With r²SCAN, we obtain for Sc4Co3Cu (space group P4/mmm) an interband ε2 (3 eV) of 15 and an interband ε2 (5 eV) of 8.9.

With HSE, we obtain for TiFeRhIn (space group F-43m) a theoretical band gap of 0.00 eV.

Calculations on YCu4Ge2 (space group Cmmm) with r²SCAN yield a states at the Fermi level per eV per atom of its element (Y 4d) of 0.47, a states at the Fermi level per eV per atom of its element (Cu 3d) of 0.093, a states at the Fermi level per eV per atom of its element (Ge 4s) of 0.040 and a states at the Fermi level per eV per atom of its element (Ge 4p) of 0.26.

With r²SCAN + spin-orbit coupling, we obtain for CsPO2S (space group P2_1/c) a valence spin splitting of 0.00 meV, a valence spin splitting coefficient α of 0.00 eV Å, a conduction spin splitting of 0.00 meV and a conduction spin splitting coefficient α of 0.00 eV Å.

Calculations on LaPt2CuGa (space group I-4m2) with r²SCAN yield a unscreened plasma energy of free electrons of 5.10 eV, a least unscreened plasma energy over polarisations of 4.14 eV, a lowest plasmon of 13.03 eV, a plasmonic quality −ε1/ε2 at 633 nm of 0.05, a sunlight absorbed by an opaque piece of 39 % and a daylight through a 10 nm film of 29 %.

Calculations on Na2TiTe3O12 (space group C2/m) with r²SCAN + spin-orbit coupling yield a valence spin splitting of 0.00 meV, a valence spin splitting coefficient α of 0.00 eV Å, a conduction spin splitting of 0.00 meV and a conduction spin splitting coefficient α of 0.00 eV Å.

With r²SCAN+U, we obtain for Mn3Sn(PO4)6 (space group P1) an elastic constant (C24) of -9.2 GPa, an elastic constant (C25) of 3.1 GPa, an elastic constant (C26) of 0.4 GPa, an elastic constant (C34) of -2.5 GPa, an elastic constant (C35) of 2.7 GPa and an elastic constant (C36) of -0.1 GPa.

With r²SCAN, we obtain for Sr2AgGa (space group P4/mmm) a nearest neighbours (Sr–Ga) of 3.35 Å and a nearest neighbours (Sr–Ag) of 3.39 Å.

Calculations on NbV4B6 (space group Cmmm) with r²SCAN yield an elastic constant (C44) of 229 GPa, an elastic constant (C55) of 289 GPa and an elastic constant (C66) of 224 GPa.

Calculations on Ba2HgF8 (space group Immm) with r²SCAN yield a states at the Fermi level of 0.56 per eV per atom.

Calculations on K3WCl2F6 (space group P-3m1) with r²SCAN+U yield an energy above hull of 34 meV/atom and a density of 3.36 g/cm³.

Calculations on Rb3PaO4 (space group Cmmm) with r²SCAN shifted to the HSE06 gap yield a refractive index at long wavelengths of 1.78, an electronic permittivity of 3.18, a refractive index at 589 nm of 1.81, a birefringence at long wavelengths of 0.108, a birefringence at 589 nm of 0.116 and a Abbe number of 35.